First-principles data

r²SCAN run on ordered Mg0.25Hg0.75Se (P-43m, cubic) finished: electronic part of the relative permittivity at the r²SCAN level = 9.57